DFT results

crystal; space group; functional; result
CuInSiTe4; I-4, no. 82; HSE06; calculated energy band gap 1.89 eV
Sr2ZnO2Br2; C2/m, no. 12; PBEsol; static dielectric constant κ 11.7